Task: estimate the r2SCAN+rVV10 result for wurtzite CaO with 2 Zn for Ca in 16 formula units (one quasi-random cell, stress-free) (remark: not checked against measurements; the wurtzite cell's phonons weren't tested).
Answer: energy above the rock-salt phase 190.1 meV per formula unit

Q: What does r2SCAN+rVV10 give for wurtzite CaO with 8 Be for Ca in 16 formula units (one quasi-random cell, stress-free) (remark: not checked against measurements; the rock-salt cell is probably only metastable; the rock-salt cell is partly reconstructed; the wurtzite cell is probably only metastable; the wurtzite cell's phonons weren't tested)?
A: The energy above the rock-salt phase is -12.6 meV per formula unit.